Simulation summary

Formula, Symmetry, System, Method, Remark, Result, measured
Cd3Hg2SeTe4, Imm2, "(100) surface, 9.1 Å film", r²SCAN+D3(BJ), -, theoretical E_g 1.3 eV, -
CdHg2MgTe4(11-20) surface, R3m, 9.2 Å film, HSE12, -, electron affinity (EA) 3.8 eV, -
CaCuLaNi, Amm2, -, SevenNet-l3i5 (machine-learned potential), -, lowest optical-branch frequency at the BZ center (negative for an imaginary mode) 72.31 cm⁻¹, -
CaAg2Sn, Pmmn, -, DFT (PBEsol), -, DOS within ~0.4 eV of E_F 0.245 states/eV per atom, -
Ga2IrSr2, C2/m, "V_Sr^{×} (next to 5 Ga and 3 Ir), 30-atom cell", r²SCAN+SOC, -, DOS within ~0.4 eV of E_F 0.635 states/eV per atom, -
GeNb3Ta2, Cmmm, -, DFT (PBEsol), -, formation energy -0.2 eV/atom, -
C2CuGaHf4, P-6m2, "V_Hf^{×} (site 1 of 2), 32-atom cell, from the pure elements", DFT (PBEsol), -, E_f 5.5 eV, -
LuPb2SbO6, C2/m, "neutral H interstitial, 30-atom cell", HSE06 hybrid DFT, doubtful: the cell's symmetry or starting geometry may have kept it from a lower structure, theoretical largest gap near E_F 1.386 eV; theoretical ε(lowest unoccupied) − ε(highest occupied) 1.311 eV; total spin moment per cell 1 Bohr magnetons; largest local magnetic moment (spin contribution) 0.514 Bohr magnetons, -
AlCaPtSr, R3m, -, MACE-MPA-0 (machine-learned potential), without LO-TO splitting, ω_max(Γ) 282 cm⁻¹, -
Ta3WC3, R3m, "neutral W interstitial, 28-atom cell", HSE06 hybrid DFT, -, DOS within ~0.4 eV of E_F 0.308 states/eV per atom, -
Ti5TaN6, C2/m, "(010) surface, 13.5 Å film", SOGGA, doubtful: it includes the strain energy of another functional's geometry, specific surface energy 2.9 J m-2, -
AlZnZr2(010) surface, Amm2, 10.1 Å film, DFT (PBEsol), -, specific surface energy 1.8 J m-2, -
C2N2Nb3Ta5, P3m1, "V_N^{×} (next to 6 Ta), 48-atom cell", HSE06 hybrid DFT, -, DOS within ~0.4 eV of E_F 0.370 states/eV per atom, -
CoNi4Pd2, R3m, -, DFT (PBEsol), -, formation energy 0.1 eV/atom, -
Br6GeSbTl, P312, "H_i^{×}, 27-atom cell", HSE06 hybrid DFT, -, theoretical largest gap near E_F 2.521 eV; theoretical ε(lowest unoccupied) − ε(highest occupied) 2.521 eV; total spin moment per cell 1 Bohr magnetons; largest local magnetic moment (spin contribution) 0.374 Bohr magnetons, -
As2Ba3BiNa3, P-62m, -, r2SCAN meta-GGA, -, direction-averaged hole mass m_h (harmonic mean) 0.312 mₑ, -
tantalum diselenide, Cmce, -, rVV10, -, lattice constant a 3.502 Å; b-axis length 6.048 Å; c lattice constant 26.00 Å; ρ_calc 8.177 g/cm^3; mean nearest-neighbour distance 2.633 Å; mean spacing of neighbouring layers 6.499 Å, TaSe2 (α): density = 8.6 g/cm³
Al2Cu4Sr3(110) surface, C2/m, 12.0 Å film, DFT (PBEsol), -, electron work function 2.9 eV, -
lutetium pyrosilicate, C2/m, "Ta_Lu, 12.5% Ta", r2SCAN meta-GGA, -, total spin moment per cell 2 Bohr magnetons; largest local magnetic moment (spin contribution) 1.044 Bohr magnetons, -
AgAl(001) surface, P21/m, 19.9 Å film, r²SCAN+D3(BJ)-ATM+SOC, doubtful: it includes the strain energy of another functional's geometry, specific surface energy 1.2 J m-2, -
Cu2OTi3(001) surface, P4132, 6.6 Å film, r2SCAN meta-GGA, -, mean nearest-neighbour distance 2.129 Å; slab thickness between the outermost nuclei 5.782 Å; smallest interatomic separation 1.896 Å, -
Fe5B2, Cmmm, -, DFT (PBEsol), -, volume per atom 9 Å³ per atom, -
BaGeS4Sr, P21/m, -, DFT (PBEsol), -, E_onset (α = 10 μm⁻¹) 3.372 eV; reflectance at 589 nm 20.22 %; refractive index at a wavelength of 589 nm 2.634; k at 589 nm 0.000; refractive index at a wavelength of 193 nm 2.410; k at 193 nm 2.261, -
TiV2, -, "(110) film, about 9 Å thick", HSE06 hybrid DFT, -, electron work function 4.8 eV, -
B3GaN3P, P3m1, -, HSE06 hybrid DFT, -, theoretical largest gap near E_F 1.440 eV; theoretical ε(lowest unoccupied) − ε(highest occupied) 1.440 eV, -
HgS2Zn(010) surface, Cm, 5.9 Å film, GAM, -, theoretical E_g 1.7 eV, -
CdO2Rb2(010) surface, Pbcn, 9.5 Å film, SevenNet-0 (machine-learned potential), -, specific surface energy 0.4 J m-2, -
Sc5Ag4Al, P4/mmm, "(110) surface, 4.8 Å film", PET-MAD-S 1.6 (machine-learned potential), -, specific surface energy 1.3 J m-2, -
spinel zinc gallate, -, "Ti_Zn, 1 in 4", DD-PBE0, "doubtful: the moment doesn't fit the electron count, so bands are partly filled on this k-mesh", theoretical largest gap near E_F 3.868 eV; theoretical ε(lowest unoccupied) − ε(highest occupied) 0.000 eV; total spin moment per cell 1.75 Bohr magnetons; largest local magnetic moment (spin contribution) 1.287 Bohr magnetons, -
RhAsS, Pmn21, -, SOGGA, doubtful: the gap is so narrow that the bands may be crossed or inverted, theoretical E_g 0.0 eV, RhAsS (phase not stated): band gap = 1.2 eV
Ba2MnB2O6, C2/m, -, PET-OMat-S (machine-learned potential), not the ground state, compression modulus 79 GPa, -
TiRu2Pt2Al3, P4mm, "Au substituting for Ru (next to 4 Al, 1 Pt, 5 Ru and 4 Ti), 1 in 8", HSE06 hybrid DFT, -, DOS within ~0.4 eV of E_F 0.240 states/eV per atom, -